[PBEsol on HSE06 geometries] amorphous SiO₂ with an amorphous Al₂O₃ overlayer, O vacancy with added 2 H (charge 0; 1.3 Å into the amorphous Al2O3 from the interface; nearest its centre are H at 0.8 Å, H at 1.2 Å and Al at 1.5 Å) in a stack (remark: atoms' shifts narrowly missed their lab check; one small model of the interface): initial-state O 1s core-level shift (CLS) in binding energy due to the defect for a single atom at 2.6 Å from its centre (lower in value of 2 inequivalent sites there) = 0.10 eV, initial-state contribution to the defect-induced O 1s binding-energy shift ΔEB of an individual atom 2.6 Å from the defect center (algebraically higher of 2 distinct shifts at that distance) = 0.16 eV, initial-state contribution to the defect-induced O 1s binding-energy shift of an atom 2.7 Å from the defect's center = -0.17 eV, initial-state contribution to the defect-induced O 1s binding-energy shift of an atom 2.8 Å from the defect's center = -0.11 eV, initial-state contribution to the defect-induced O 1s binding-energy shift of an atom 2.9 Å from the defect's center = 0.14 eV, initial-state O 1s core-level shift (CLS) in binding energy due to the defect for a single atom at 3.2 Å from its centre (lower in value of 2 inequivalent sites there) = -0.37 eV